Calculated properties

## γ-TiH (P4₂/mmc), +1.2% biaxial strain in the (001) plane
MACE-MPA-0 (machine-learned potential) results
lowest optical-branch frequency at the BZ center (negative for an imaginary mode): 162.0 1/cm

## tetragonal PtPd (P4/mmm), on the lattice of NiPt
EAM (force field) results
lowest optical-branch frequency at the BZ center (negative for an imaginary mode): 175.0 1/cm

## rhombohedral ZnSiN₂ (R3m), +0.8% biaxial strain in the (0001) plane
PBE+D3(BJ) results
lowest optical-branch frequency at the BZ center (negative for an imaginary mode): 164.8 1/cm

## trigonal SnTiS₄ (P3̄m1)
PBE+D3(BJ) results
lowest optical-branch frequency at the BZ center (negative for an imaginary mode): 32.39 1/cm

## ScInSTe₂, ultrathin sheet
DFT (PBEsol) results
lowest optical-branch frequency at the BZ center (negative for an imaginary mode): 21.28 1/cm

## rhombohedral LaMg₂SbO₆ (R3̄)
MACE-MPA-0 (machine-learned potential) results
lowest optical-branch frequency at the BZ center (negative for an imaginary mode): 101.4 1/cm

## trigonal ZnCdO₂ (P3m1)
DFT (PBEsol) results
lowest optical-branch frequency at the BZ center (negative for an imaginary mode): 62.23 1/cm

## rhombohedral GaInPAs (R3m)
PET-OMat-S (machine-learned potential) results
lowest optical-branch frequency at the BZ center (negative for an imaginary mode): 53.73 1/cm